Computed values

CdAgSr (Imm2, No. 44) / DFT-PBEsol / intrinsic (phonon-limited) resistivity along the easy transport direction at 300 K 14.34 μΩ·cm / maximum-to-minimum directional resistivity ratio 1.77 / resistivity due to phonon scattering at 77 K, calculated with Ziman's formula 4.33 μΩ·cm / temperature coefficient of resistivity (TCR) due to electron-phonon scattering at 300 K 0.34 % per K / Drude transport lifetime τ$_{tr}$ at T = 300 K 11.9 fs / DFT-PBEsol intraband plasma frequency 4.55 eV
TlSe-type thallium indium disulfide (I4/mcm, No. 140) / r2SCAN+rVV10 / magnetic moment per atom 0.00 μ_B/atom
lithium disilicate (Li$_2$Si$_2$O$_5$) (Ccc2, No. 37) / r2SCAN, of the electrons alone, at long wavelengths / linear birefringence 0.012 / refr. index 1.556 [experiment: refractive index 1.55 (orthorhombic, at 589 nm, middle principal value)]
Pb2YSbO6 (C2/c) / DFT-r2SCAN / magnetic moment per atom 0.00 μ_B/atom
Zr$_2$HfN$_3$ (P-3m1, No. 164) / DFT-r2SCAN / atomic volume 11.9 Å3/atom
ZnLi$_2$Ge (F-43m, No. 216) / DFT-r2SCAN / density ρ 4.45 g/cc / energy above the convex hull of competing phases 25 meV/atom / cohesion energy 2.49 eV atom⁻¹ [experiment: ZnLi2Ge (low-temperature β, Li2ZnSi type, P-3m1): density 3.77 g/cm³ (X-ray density, X-ray diffraction)]
YIn3Te4 (Pm-3m) / linear response in PBEsol / electron-phonon coupling constant λ 0.57
ULiSiO$_5$ (Cc, No. 9) / DFT-HSE06 / computed smallest direct band-gap energy E$_g$,dir 4.00 eV / density ρ 5.32 g/cc